Computed values

## Q³ α-cristobalite SiO₂(101) surface (4.9 SiOH nm⁻²), band of the bend of OH bonded to Al and Si (one mode per cell) at the reacting site before the step Al-O-H* + Hf(NMe2)4 → Al-O-Hf(NMe2)3* + HNMe2 (earlier: AlMe3 monomer binds at O-H and loses Me as CH4, then H2O replaces the grafted group's Me with OH, releasing CH4 (twice)), supercell cross-section 1.6 nm²
r²SCAN+rVV10 results
remark: such values missed their lab check in r2SCAN+rVV10
ω_harm: 1145 cm^-1